Simulation summary

Cs₂Au₂SeS₅ (C2, #5)
functional: HSE06 hybrid DFT
mean radius of the first coordination shell around the cesium site: 3.757 Å

Cs₄NaLiB₂P₄ (Cm, #8)
functional: r2SCAN meta-GGA
mean radius of the first coordination shell around the cesium site: 3.720 Å